Simulation summary

ordered TiPtSi0.5Ge0.5 [P-4m2, No. 115]; r2SCAN; polycrystalline shear wave velocity 2.766 km s⁻¹; Debye temperature Θ_D from the average sound velocity 357.1 K